Computed values

Compound & Space group & Functional & G_Hill [GPa] & VRH Young's modulus [GPa] & C11 [GPa] & C12 [GPa] & C13 [GPa] & C33 [GPa] \\
\hline
RuCoNbSi2 & I-4m2, no. 119 & PET-OMat-S (machine-learned potential) & 87.65 & 229.5 & 305.7 & 146.1 & 133.7 & 367.4 \\
Al3Ga2InP6 & P-4m2, no. 115 & GFN1-xTB (tight binding) & 34.61 & 89.37 & 123.5 & 35.81 & 55.29 & 102.4 \\